{"compound": "Sn7S2Se5", "space_group": "C2/m", "system": "(110) surface, 8.1 Å film", "method": "GGA-PBEsol", "surface energy per unit area [J/m^2]": 0.35}
{"compound": "B1 InN(110) surface", "system": "slab thickness = 21.4 Å", "method": "r²SCAN", "surface energy per unit area [J/m^2]": 1.82}
{"compound": "Cu2HfP2(0001) surface", "space_group": "P-3m1", "system": "slab thickness = 12.1 Å", "method": "PET-OMAD-S (machine-learned potential)", "surface energy per unit area [J/m^2]": 0.80}
{"compound": "W2Ag", "space_group": "P-3m1", "system": "(11-20) surface, 4.6 Å film", "method": "SevenNet-l3i5 (machine-learned potential)", "surface energy per unit area [J/m^2]": 2.53}
{"compound": "MgNi2P", "space_group": "Pnma", "system": "(100) surface, 9.6 Å film", "method": "GGA-PBE", "remark": "doubtful: it includes the strain energy of another functional's geometry", "surface energy per unit area [J/m^2]": 1.34}
{"compound": "Ag3O4(010) surface", "space_group": "P21/c", "system": "slab thickness = 4.6 Å", "method": "GGA-PBE", "surface energy per unit area [J/m^2]": 0.90}
{"compound": "InGaZnO4(11-20) surface", "space_group": "R3m", "system": "slab thickness = 8.3 Å", "method": "vdW-DF", "remark": "doubtful: it includes the strain energy of another functional's geometry", "surface energy per unit area [J/m^2]": 1.12}
{"compound": "NaMo3S3(0001) surface", "space_group": "P63/m", "system": "slab thickness = 6.6 Å", "method": "LDA", "remark": "doubtful: it includes the strain energy of another functional's geometry", "surface energy per unit area [J/m^2]": 1.27}
{"compound": "YMn2GeC", "space_group": "Cmcm", "system": "(100) surface, 5.6 Å film", "method": "GGA-PBEsol", "surface energy per unit area [J/m^2]": 2.20}
{"compound": "FeCoSi4(11-20) surface", "space_group": "R-3m", "system": "slab thickness = 5.7 Å", "method": "GGA-PBEsol", "remark": "doubtful", "surface energy per unit area [J/m^2]": 1.86}
{"compound": "Tl2PbSnTe4(100) surface", "space_group": "C2/m", "system": "slab thickness = 14.8 Å", "method": "PET-OMAD-S (machine-learned potential)", "surface energy per unit area [J/m^2]": 0.33}
{"compound": "Sr2TiSnO6(100) surface", "space_group": "I4/m", "system": "slab thickness = 11.3 Å", "method": "MACE-MPA-0 (machine-learned potential)", "surface energy per unit area [J/m^2]": 0.99}